First-principles data

DFT-LDA run on Pca2₁ Hf0.5Zr0.5O2 with an uncompensated oxygen-vacancy concentration of 3.12% of the O sublattice, stress-free, one quasi-random Hf16Zr16O62 cell (remark: not checked against measurements) finished: εr^S (static, mean) = 22.8, orientationally averaged ε∞ = 5.83, static dielectric constant along the long a axis at fixed strain = 20.5, static dielectric tensor component ε22 at constant strain = 24.9, static dielectric constant along the polar c axis at fixed strain = 22.9
DFT (PBEsol) run on monoclinic (P21/c) Hf0.5Zr0.5O2 with La on 3.12% of the cation sites, Y on 3.12% of the cation sites and compensating vacancies on 1.56% of the O sites, stress-free, one quasi-random Hf15Zr15LaYO63 cell finished: εr^S (static, mean) = 19.8, smallest eigenvalue of the static εr tensor at zero strain change = 16.6, second-largest principal static permittivity at constant strain = 20.8, maximum principal value of the clamped static dielectric tensor (constant strain) = 22.0